{"compound": "the gas-phase dissociative electron attachment e⁻ + Si2Br6 → SiBr3⁻ + SiBr3", "system": "parent molecule: hexabromodisilane", "method": "CCSD(T)//ωB97X-D3(BJ)", "remark": "not checked against measurements", "thermochemical reaction threshold ΔE(0 K) [eV]": 0.09}
{"compound": "amorphous oxide of In and Zn in the atomic ratio 1:5", "system": "O atom (neighbours Zn at 1.95 Å (which has 4 O), Zn at 1.96 Å (4 O), Zn at 2.15 Å (4 O), In at 2.18 Å (6 O); 2.9 Å from the defect) at an O vacancy holding one H (charge +1; as H on metal; the missing O was bonded to 2 In and 2 Zn; nearest metals Zn at 2.0 Å, Zn at 2.0 Å, In at 2.2 Å, In at 2.9 Å and Zn at 3.2 Å)", "method": "LAK on r2SCAN geometries", "remark": "such values missed their lab check; a learned potential made the glass; the sign means little, as η is near 1", "C_Q (e²qQ/h) of ¹⁷O [MHz]": 1.46, "electric-field-gradient (EFG) asymmetry η": 0.93}
{"compound": "clean InSb(110)", "system": "reaction Zn(C2H5)2(g) → ZnC2H5* + C2H5* (dissociative adsorption; ZnC2H5 goes to the Sb atom and C2H5 to the In atom) at two bonded surface atoms (bare In and bare Sb), 1.80 nm² cell", "method": "transition-state theory on r2SCAN+rVV10", "remark": "this method missed its lab check on barriers", "log10[k(300 °C)/s⁻¹], starting from the adsorbed state": 7.9, "log10[k(400 °C)/s⁻¹], starting from the adsorbed state": 8.6, "log10[k(500 °C)/s⁻¹], starting from the adsorbed state": 9.0}
{"compound": "o-HfO2", "space_group": "Pca21", "system": "F-Si pair (FO–SiHf), charge 0, spin 1/2, on the O site with 3 Hf at a mean 2.10 Å, about C1 symmetry, nucleus: Si with 3 O at 1.69 to 1.72 Å, part of the defect and with the most spin", "method": "DD-PBE0 on HSE06 geometries", "remark": "this charge is never the stable one; the electron may be partly the host's own", "atomic spin population (Voronoi partitioning) [electrons]": 0.595}
{"compound": "oxidation of the Si–Ge bond in the SiGe cluster model Si(OH)3-GeH3 by H2SO5 in aqueous solution", "system": "stepwise oxidation mechanism, with 3 additional explicit waters, etchant as a preformed complex at 1 M", "method": "ωB97M-V/SMD//B3LYP-D4", "remark": "this method missed its lab check", "electronic energy of the reactant complex relative to the isolated reactants [kJ mol⁻¹]": -46.3, "relative electronic energy of TS1 (Si–O formation and 2 H transfers, separated reactants taken as zero) [kJ mol⁻¹]": 11.9, "electronic energy of the intermediate (IM, adduct) relative to the separated-reactant asymptote [kJ mol⁻¹]": -12.2, "electronic energy of the second transition state relative to the separated reactants (Ge-O forms, Si-Ge breaks, O-O breaks and 2 H transfers) [kJ/mol]": 23.8, "Eel(product complex) − Eel(separated reactants) [kJ mol⁻¹]": -536.0}
{"compound": "reaction Al(EtCp)Cl2* → AlCl2* + (EtCp)* on Al-terminated NiAl(100)", "method": "r2SCAN+rVV10//rev-vdW-DF2", "remark": "the same calculation in rev-vdW-DF2 missed its lab check; an adsorbate's ring lies on the surface, and has nearly left its metal", "energy barrier for the surface reaction from the adsorbed initial state [eV]": 0.09}
{"compound": "elementary step Rh(CH2CHCH2)(CO)2* → Rh(CH2CHCH2)(CO)* + CO* over Rh(111) in the presence of 2.0 preadsorbed CH2CHCH2 species per nm²", "system": "1.01 nm² surface supercell", "method": "optB88-vdW//rev-vdW-DF2", "remark": "the same calculation in rev-vdW-DF2 missed its lab check on clean surfaces' barriers; no saddle, as the path falls straight to the products; the top lies below the separated reactants or products", "energy barrier of the proposed pathway from the adsorbed reactant [eV]": -0.05, "barrier along the proposed path, relative to the gas-phase reactant [eV]": -3.29}
{"compound": "B-Nb2O5", "system": "Ba substituting for Nb (BaNb)", "method": "r2SCAN", "shortest Ba–O bond length, q = -1 [Å]": 2.45, "Ba dopant offset from the lattice site at q = -1 [Å]": 0.58, "shortest Ba–O bond length, q = -3 [Å]": 2.43, "Ba dopant offset from the lattice site at q = -3 [Å]": 0.52}
{"compound": "anosovite-type Ta3N5", "system": "Ce substituting for Ta (CeTa), Wyckoff position 4c, coordinated by 6 N at an average distance of 2.08 Å", "method": "r2SCAN", "remark": "this charge state isn't settled", "net atomic charge of Ce from Bader analysis, defect charge state +3 [e]": 2.21, "net atomic charge of Ce from Bader analysis, defect charge state +2 [e]": 2.20, "net atomic charge of Ce from Bader analysis, defect charge state -1 [e]": 2.14}
{"compound": "θ-Al2O3", "space_group": "C2/m", "system": "Si on Al's site, on the Al site with 4 O neighbours at a mean 1.77 Å, net spin 0 μB at charge +1 and 1 μB at charge 0", "method": "HSE06", "remark": "one charge is never the lowest (negative U); from an extrapolated curve; such barriers missed their lab check, and real ones can be far lower", "Eb,n (classical, CC diagram, q = +1 before capture) [eV]": 0.43, "non-radiative electron-capture barrier by Marcus theory, starting from charge state +1 [eV]": 0.44, "activation barrier for capture of a hole at charge 0, Marcus model [eV]": 1.60}
{"compound": "amorphous oxide of In and Ga in the atomic ratio 2:1", "system": "O atom (bonded to 3 In and 1 Ga; 2.86 Å from the defect) at an O vacancy (charge 0; the missing O was bonded to 2 In and 2 Ga; nearest metals Ga at 1.6 Å, In at 2.1 Å, Ga at 2.2 Å, In at 2.4 Å and Ga at 3.4 Å)", "method": "r2SCAN", "remark": "not checked against measurements; a learned potential made the glass; the structure isn't a minimum in HSE06; with the core hole its sign may differ", "O 1s BE shift (initial state only) vs. mean O BE of the defect-free film [eV]": 0.38, "O 1s binding energy shift in the initial-state approximation, relative to the same atom without the defect [eV]": 0.06}
{"compound": "aqueous cleavage of the Si-H bond of Si-H at a corner of a ten-atom cage cut from silicon and capped with H, as on a (111) face (a cluster model of silicon) by F⁻ with NH4⁺", "system": "3 additional explicit water molecules, 1 M preassociated etchant, associative pathway", "method": "ωB97M-V/SMD//B3LYP-D4", "remark": "this method missed its lab check", "free energy of the pre-reaction complex with respect to the isolated reactants at 25 °C [kJ mol⁻¹]": 29.4, "ΔGIM relative to the sum of the isolated reactants (adduct intermediate, T = 25 °C) [kJ mol⁻¹]": 55.4, "Gibbs free energy of TS2 (Si–H bond cleavage with H transfer) relative to the separated reactants at 25 °C [kJ mol⁻¹]": 134.2, "Gibbs free energy change from the separated reactants to the product complex at 25 °C [kJ mol⁻¹]": -5.1}